Formula, Space group, System, Functional, Remark, Result
LaYPt2Ga2, P-3m1, "(01-12) surface plane, top layer Pt, then Ga", r2SCAN, -, vacuum work function 3.02 eV
X1-Y2SiO5, -, "Zr replacing Y, Wyck. 4e, frac. coords [0.03, 0.13, 0.23]", r2SCAN with HSE06 band edges, -, number of unpaired spins in charge state +1 0.00; number of unpaired spins in charge state 0 1; number of unpaired spins in charge state -1 2
C12H12Br2N2Zn, P-1, "(10-1) surface plane, top layer Br (out of H2Br2), then H (out of CH), H, ZnBr (out of ZnCBr), C (out of C2H), a half-occupied layer of C2H2, N, CH (out of C2H), N, C (out of ZnCBr), C (out of CH), CH3, CH, C, C2H, CH2, C, H2Br (out of H2Br2) and C", r2SCAN+rVV10, -, surface energy 0.21 J/m²
Ba3Si2As4, C2/c, H at an interstitial site, DD-RSH-CAM, -, (+/−) defect level above the top of the valence band 0.96 eV; (+/−) defect level below the bottom of the conduction band 0.47 eV
Tl2TeO3, P21/c, Sb on Te's site, DD-RSH-CAM, -, (+/−) defect level above the top of the valence band 1.64 eV; (+/−) defect level below the bottom of the conduction band 1.91 eV
HgIn4As4Se, R3m, "(0001) surface plane, top layer Hg, then Se", r2SCAN+rVV10, -, vacuum work function 5.25 eV
Cu2Ga2Te3S, C2, "Te vacancy, Wyck. 2a, frac. coords. 0 0.73 0, most defect-favoring growth limit", r2SCAN+rVV10 with HSE06 band edges, further charges may be stable, "defect formation energy ΔH_D,q (q = +2, E_F = E_V) 1.81 eV; defect formation energy ΔH_D,q (q = +1, E_F = E_V) 2.55 eV; defect formation energy ΔH_D,q (q = 0, E_F = E_V) 2.04 eV; defect formation energy ΔH_D,q (q = -2, E_F = E_V) 4.08 eV"
SrV4O10, P-1, "(001) surface plane, top layer O, then 2 O, 2 O, O and 4 V, from the bulk band edges", r2SCAN+U, -, E_vac − E_CBM 4.69 eV